First-principles data

| crystal | symmetry | method | result |
|---|---|---|---|
| orthorhombic AlB2P3 | Cmc2_1 | PBE | density 2.724 g/cm³; mean distance to the nearest neighbour 2.052 Å; lattice constant a 10.32 Å; lattice constant b 5.953 Å; lattice constant c 5.617 Å; mean distance from B to its 4 nearest neighbours 2.004 Å |
| NaLiAg8Cl10 | P-1 | PBE | density 4.763 g/cm³; mean distance to the nearest neighbour 2.734 Å; lattice constant a 6.828 Å; lattice constant b 7.925 Å; lattice constant c 8.808 Å; mean distance from Na to its 6 nearest neighbours 2.826 Å |
| triclinic Sr3CaPd4In2 intermetallic | P1 | r²SCAN | density 6.331 g/cm³; mean distance to the nearest neighbour 2.920 Å; lattice constant a 5.977 Å; lattice constant b 5.986 Å; lattice constant c 8.322 Å; mean distance from Sr to its 15 nearest neighbours 3.526 Å |
| monoclinic AlInMg2O10P2 | P2_1 | PBEsol | density 3.222 g/cm³; mean distance to the nearest neighbour 1.667 Å; lattice constant a 5.604 Å; lattice constant b 10.65 Å; lattice constant c 7.201 Å; β of the conventional cell 98.52 ° |